DFT results

When Mg2Sb3B4F25 (space group P1, #1) is calculated with r2SCAN+rVV10, the mean atomic volume is 12.6 Å³/atom.
When Tl2Ta2CS2 (space group R-3m, #166) is calculated with vdW-DF3-opt2, the mean atomic volume is 19.7 Å³/atom.
When LaSmTa2O8 (space group C2) is calculated with DFT-r2SCAN, the density ρ is 8.08 g/cm³ and the formation energy with respect to competing phases is 9 meV/atom.
When Zn5LiN4 (space group P-42m, #111) is calculated with DFT-r2SCAN, the mean atomic volume is 11.3 Å³/atom.
When the (2 1 1) facet of TiMnGdNaO6 (space group Pc, #7) is calculated with DFT-r2SCAN, the E_surf is 1.32 J/m^2.
When Lu2O3 (space group Ia-3) is calculated with DFT-r2SCAN, the net spin moment is 0.00 μB/atom.
As measured, SrCN2 (phase not stated) has a formation enthalpy of -72.5 kcal/mol (298 K). We ran r2SCANh on SrCN2 (space group C2/m) and found that its ΔE_f is -0.97 eV atom⁻¹.
When SnTa2O6 (space group C2/c) is calculated with DFT-HSE06, the calculated E_g is 3.01 eV.
When GeNbTe3 (space group P3m1, #156) is calculated with r2SCAN+D4, the incompressibility is 32 GPa.
We ran Boltzmann equation in PET-OMat, on a structure that the potential relaxed and DFT didn't on Cr2BeO4 (space group Fd-3m, #227) (temperature: 300) and found that its average lattice thermal conductivity at 300 K from the Boltzmann transport equation with a machine-learned potential is 29.92 W m⁻¹ K⁻¹, its largest eigenvalue of the κ_l tensor at 300 K (MLIP + BTE) is 29.92 W m⁻¹ K⁻¹, its smallest eigenvalue of κ_lat (ML potential, phonon BTE, T = 300 K) is 29.92 W m⁻¹ K⁻¹, its anisotropy factor κ_lat(max)/κ_lat(min) at T = 300 K from the BTE with MLIP force constants is 1.00, its mean phonon thermal conductivity κ_ph at 300 K for isotopically pure material (Boltzmann transport, machine-learned force field) is 30.39 W m⁻¹ K⁻¹ and its mean relative phonon linewidth at 300 K (BTE, machine-learning potential) is 0.54 %.
We ran r2SCAN+U on MgW4O12 (space group P1) and found that its modulus of elasticity in shear is 77 GPa and its Young's modulus (Y) is 186 GPa.
When the (102) surface of Zn2AuGaTe4 (space group I-42m) is calculated with r2SCAN+rVV10, the ionization potential is 5.22 eV.